Calculated properties

TlLaI (thallium lanthanum iodide) in No. 166
functional: r2SCAN shifted to the HSE06 gap + SOC
calculated E$_{onset}$ − E$_g$: 0.57 eV
direct-transition absorption onset at α = 10 × 10⁴ cm⁻¹: 1.38 eV
direct absorption coefficient at 589 nm: 35 per μm
ideal PCE at 0.5 μm absorber thickness (direct transitions only): 7.4 %

Y2NpPuO8 in Pmmm
functional: r2SCAN shifted to the HSE06 gap
calculated E$_{onset}$ − E$_g$: 0.27 eV
direct-transition absorption onset at α = 10 × 10⁴ cm⁻¹: 1.92 eV
ideal PCE at 0.5 μm absorber thickness (direct transitions only): 20.6 %

Cs$_4$P$_2$Se$_6$·4H$_2$O in No. 58
functional: r2SCAN shifted to the HSE06 gap
calculated E$_{onset}$ − E$_g$: 0.56 eV
direct-transition absorption onset at α = 10 × 10⁴ cm⁻¹: 3.76 eV
direct absorption coefficient at 589 nm: 0.00 per μm
ideal PCE at 0.5 μm absorber thickness (direct transitions only): 3.2 %

NaBa$_2$Cu$_3$S$_5$ (sodium barium copper sulfide) in No. 12
functional: r2SCAN shifted to the HSE06 gap
calculated E$_{onset}$ − E$_g$: 0.58 eV
direct-transition absorption onset at α = 10 × 10⁴ cm⁻¹: 3.70 eV
direct absorption coefficient at 589 nm: 0.23 per μm
ideal PCE at 0.5 μm absorber thickness (direct transitions only): 11.2 %

WP5O15 in P21/m
functional: r2SCAN+U+rVV10 shifted to the HSE06 gap
calculated E$_{onset}$ − E$_g$: 0.67 eV
direct-transition absorption onset at α = 10 × 10⁴ cm⁻¹: 3.81 eV
direct absorption coefficient at 589 nm: 0.00 per μm
ideal PCE at 0.5 μm absorber thickness (direct transitions only): 3.4 %

Ac$_2$SiCl$_2$ in No. 164
functional: r2SCAN+rVV10 shifted to the HSE06 gap
calculated E$_{onset}$ − E$_g$: 0.07 eV
direct-transition absorption onset at α = 10 × 10⁴ cm⁻¹: 1.28 eV
direct absorption coefficient at 589 nm: 23 per μm
ideal PCE at 0.5 μm absorber thickness (direct transitions only): 29.2 %

Zn$_3$GaRhO$_6$ (zinc gallium rhodium oxide) in No. 160
functional: r2SCAN shifted to the HSE06 gap
calculated E$_{onset}$ − E$_g$: 1.15 eV
direct-transition absorption onset at α = 10 × 10⁴ cm⁻¹: 3.67 eV
direct absorption coefficient at 589 nm: 0.00 per μm
ideal PCE at 0.5 μm absorber thickness (direct transitions only): 6.6 %

InSb2O4Cl in P4/mmm
functional: r2SCAN shifted to the HSE06 gap
calculated E$_{onset}$ − E$_g$: 0.74 eV
direct-transition absorption onset at α = 10 × 10⁴ cm⁻¹: 4.20 eV
direct absorption coefficient at 589 nm: 0.00 per μm
ideal PCE at 0.5 μm absorber thickness (direct transitions only): 5.3 %